DFT results

crystal; symmetry; case; method; result
LuYO2(O2); Cm; gap: HSE06, wavelength: 589, thickness: 500; r2SCAN with independent particles and HSE06's gap; "spread of the onset of absorption between polarisations 0.11 eV; absorption coefficient at 589 nm 0.00 per μm; limiting solar efficiency of a film 500 nm thick 0.0 %; electronic permittivity by independent particles 3.65; Abbe number 52.7"
Fe7Ti3O15; P-1; gap: own, wavelength: 589, thickness: 50; r2SCAN+U with independent particles and r2SCAN+U's gap; "spread of the onset of absorption between polarisations 0.56 eV; absorption coefficient at 589 nm 3.45 per μm; limiting solar efficiency of a film 50 nm thick 9.4 %; electronic permittivity by independent particles 6.10"
Rb2AgRhBr6; P-3m1; -; r2SCAN+rVV10 with independent particles and HSE06's gap; "spread of the onset of absorption between polarisations 0.18 eV; electronic permittivity by independent particles 4.05; limiting solar efficiency of a film 500 nm thick 13.5 %; absorption coefficient at 589 nm 0.00 per μm"
CuIn3Se5; P1; -; r2SCAN with independent particles and HSE06's gap; "spread of the onset of absorption between polarisations 0.24 eV; electronic permittivity by independent particles 7.71; limiting solar efficiency of a film 500 nm thick 30.5 %; absorption coefficient at 589 nm 6.06 per μm"
Sr(IO3)2·H2O; P21/c; gap: own, wavelength: 589, thickness: 500; r2SCAN with independent particles and r2SCAN0's gap; "spread of the onset of absorption between polarisations 0.14 eV; absorption coefficient at 589 nm 0.00 per μm; limiting solar efficiency of a film 500 nm thick 0.0 %; electronic permittivity by independent particles 3.08; Abbe number 47.7"
TaVO4; I41md; -; r2SCAN+U with independent particles and r2SCAN+U's gap; "spread of the onset of absorption between polarisations 0.17 eV; electronic permittivity by independent particles 6.04; absorption coefficient at 589 nm 1.27 per μm; limiting solar efficiency of a film 30 nm thick 7.0 %"
cesium ozonide; P21/c; -; r2SCAN+U with independent particles and r2SCAN+U's gap; "spread of the onset of absorption between polarisations 0.02 eV; electronic permittivity by independent particles 2.91; absorption coefficient at 589 nm 0.00 per μm; limiting solar efficiency of a film 50 nm thick 4.0 %"
Cu2CdSnSe2S2; C2; -; r2SCAN with independent particles and HSE06's gap; "spread of the onset of absorption between polarisations 0.03 eV; electronic permittivity by independent particles 8.48"